Calculated properties

r2SCAN with HSE06 band edges run on cubic Sc2O3 (space group Ia-3, cubic), tungsten at an interstitial site (remark: a lower state may be missing; spin-orbit coupling matters here, and is left out; less sure for a partly filled d or f shell; an unsure finite-size correction; the host's gap may be too narrow) finished: trap level E_t − E_v (6+/5+) = 1.47 eV, trap depth E_c − E_t (6+/5+) = 4.22 eV, trap level E_t − E_v (5+/4+) = 1.85 eV, trap depth E_c − E_t (5+/4+) = 3.84 eV, trap level E_t − E_v (4+/3+) = 2.32 eV, trap depth E_c − E_t (4+/3+) = 3.38 eV
PBEsol on rescaled r2SCAN geometries run on SiO2 (space group P3_121, trigonal), cleavage along the (11-20) plane, α-quartz structure, a corrugated cut whose sides interlock by 1.05 Å, with O outermost on both sides (remark: not checked against measurements; may be of another magnetic state) finished: maximum traction under rigid separation (estimated at the r2SCAN peak-traction opening) = 50.9 GPa
ωB97X-D3(BJ) run on WOF4 + H2O2 → WO(OOH)F3 + HF TS (protolysis, gas phase), singlet path finished: imaginary frequency magnitude = 642 cm-1, net charge of the first reactant fragment from Hirshfeld population analysis = -0.09 e
r2SCAN + Kubo-Greenwood on PBEsol geometries run on Ru2Al3 (space group I4/mmm), randomly placed Ru atoms on Al sites, 12.0 per 100 lattice sites, or 20% of the Al sites, begun with parallel moments, atoms at rest, averaged over directions (remark: some moments ended antiparallel, which may not be the lowest order; a cell changed shape, which a film might not allow; this functional tends to overestimate metals' moments) finished: residual resistivity ρ_↑ of the spin channel parallel to the initial magnetic moments = 570 μΩ·cm, ρ_0↓ (↓ = spin antiparallel to the starting moments) = 560 μΩ·cm